Task: estimate the HISS result for an O vacancy near the interface of orthorhombic HfO2(100) on amorphous SiO2 (1.8 Å into orthorhombic HfO2 from interface 1, site bonded to 3 Hf) (remark: one site in one model; the defect moves or rebonds away from this site; the same calculation in HSE06 missed its lab check).
Answer: Fermi energy, from the orthorhombic HfO2 VBM, at which charge states +2 and 0 are equally stable 5.72 eV